DFT results

Task: estimate the GGA-PBEsol result for tetragonal P42/nmc ZrO$_2$ with Ca substituting 3.12% of the cation sites and charge-compensating vacancies on 1.56% of the O sites (in-plane cell vectors of the polar phase's (111) plane scaled by +1% biaxial strain, own orientation of lowest energy, one special quasi-random Zr$_{31}$CaO$_{63}$ cell) (remark: not checked against measurements).
Answer: mean optical dielectric constant 5.48

Task: estimate the r2SCAN+rVV10 result for tetragonal P42/nmc ZrO$_2$ with La substituting 12.5% of the cation sites and charge-compensating vacancies on 3.12% of the O sites (in-plane cell vectors of the polar phase's (111) plane scaled by +2% biaxial strain, own orientation of lowest energy, one special quasi-random Zr$_{28}$La$_4$O$_{62}$ cell) (remark: not checked against measurements; the tetragonal cell is distorted, and is tetragonal only on average).
Answer: mean optical dielectric constant 4.93

Q: What does r2SCAN+rVV10 give for P42/nmc-phase ZrO$_2$ whose cation sites are 6.25% Gd and whose anion sites are 3.12% F (zero stress, one Zr$_{30}$Gd$_2$O$_{62}$F$_2$ special quasirandom structure (SQS)) (remark: not checked against measurements)?
A: The mean optical dielectric constant is 4.98.

Task: estimate the r²SCAN result for monoclinic (P21/c) HfO2 with Y on 6.25% of the cation sites, Si on 3.12% of the cation sites and compensating vacancies on 1.56% of the O sites (stress-free, one quasi-random Hf29Y2SiO63 cell) (remark: not checked against measurements).
Answer: mean optical dielectric constant 4.42

Q: What does r²SCAN give for tetragonal HfO$_2$ (P42/nmc) in which aluminum takes 12.5% of the metal sites by successively filling neighboring metal planes normal to the polar phase's c axis and is compensated by vacancies at 3.12% of the oxygen positions (Hf$_{28}$Al$_4$O$_{62}$ cell at its equilibrium lattice parameters) (remark: not checked against measurements; the tetragonal cell is distorted, and is tetragonal only on average)?
A: The mean optical dielectric constant is 4.42.

Q: What does LDA give for HfO$_2$ in the tetragonal P42/nmc phase with 3.12% yttrium and 3.12% niobium substitution on the cation sublattice (zero stress, one Hf$_{30}$YNbO$_{64}$ special quasirandom structure (SQS)) (remark: not checked against measurements)?
A: The mean optical dielectric constant is 5.25.

Task: estimate the r2SCAN+rVV10 result for ZrO$_2$:Gd,Si (P21/c monoclinic), Gd on 12.5% and Si on 6.25% of cation sites, compensating vacancies on 3.12% of O sites (zero stress, one Zr$_{26}$Gd$_4$Si$_2$O$_{62}$ special quasirandom structure (SQS)) (remark: not checked against measurements).
Answer: mean optical dielectric constant 4.61

Q: What does GGA-PBEsol give for monoclinic P21/c ZrO$_2$ with 12.5% cation-site Yb doping and 3.12% of O sites vacant for charge compensation (zero stress, one Zr$_{28}$Yb$_4$O$_{62}$ special quasirandom structure (SQS)) (remark: not checked against measurements)?
A: The mean optical dielectric constant is 5.11.

Q: What does GGA-PBEsol give for Al,Ta-codoped polar orthorhombic HfO$_2$ (Pca2₁) with 3.12% Al and 3.12% Ta on the cation sites (zero stress, one Hf$_{30}$AlTaO$_{64}$ special quasirandom structure (SQS)) (remark: not checked against measurements)?
A: The mean optical dielectric constant is 5.14.

Q: What does LDA give for tetragonal (P42/nmc) ZrO2 with Y on 6.25% of the cation sites and compensating vacancies on 1.56% of the O sites (clamped to the polar phase's (001) plane at +1% biaxial strain, in its own lowest orientation, one quasi-random Zr30Y2O63 cell) (remark: not checked against measurements)?
A: The mean optical dielectric constant is 5.43.

Task: estimate the LDA result for polar orthorhombic (Pca21) HfO2 with Pb on 3.12% of the cation sites and compensating vacancies on 1.56% of the O sites (stress-free, one quasi-random Hf31PbO63 cell) (remark: not checked against measurements).
Answer: mean optical dielectric constant 5.24

Q: What does r2SCAN+rVV10 give for tetragonal P42/nmc HfO$_2$ with Cd substituting 9.38% of the cation sites and charge-compensating vacancies on 4.69% of the O sites (zero stress, one Hf$_{29}$Cd$_3$O$_{61}$ special quasirandom structure (SQS)) (remark: not checked against measurements; the tetragonal cell is distorted, and is tetragonal only on average)?
A: The mean optical dielectric constant is 4.67.